low-density a-InGaZnO4 (ρ = 5.24 g/cm³), O atom (bonded to 1 Ga and 3 Zn; 3.74 Å from the defect) at an O vacancy (charge +2; the missing O was bonded to 1 In, 1 Ga and 1 Zn; nearest metals In at 1.8 Å, Zn at 2.1 Å, Ga at 2.5 Å, Zn at 2.8 Å and Zn at 3.1 Å)
functional: LAK on r2SCAN geometries
remark: such values missed their lab check; a learned potential made the glass; includes a lasting rearrangement of the glass
¹⁷O quadrupolar coupling constant C_Q: 1.65 MHz

amorphous indium gallium zinc oxide with an atomic ratio of In:Ga:Zn = 2:1:1, O atom (bonded to 4 In; 3.34 Å from the defect) at interstitial H (charge -1; as a hydroxyl; nearest metals Zn at 2.5 Å, Zn at 2.6 Å, In at 2.6 Å, In at 2.8 Å and Ga at 2.8 Å)
functional: DFT (r2SCAN)
remark: such values missed their lab check; a learned potential made the glass; metals trap two of the electrons, and in HSE06 such forms are almost never as stable as charge +1; includes a lasting rearrangement of the glass; the sign means little, as η is near 1
¹⁷O quadrupolar coupling constant C_Q: 2.93 MHz
quadrupole asymmetry parameter η: 0.97